First-principles data

EuY2Ni9Ga6 [P6/mmm, No. 191] by PBE+U -> formation energy from the elements -0.51 eV atom⁻¹
rutile titanium dioxide [P42/mnm, No. 136], (100) biaxial strain, ε∥ = +3%, ε⊥ = 0 by PBE -> wavenumber of the lowest-lying optical phonon at the Brillouin zone centre (negative if imaginary) -221.8 1/cm